CeBi2NpO8 [P-1] by r2SCAN → formation energy -2.44 eV/atom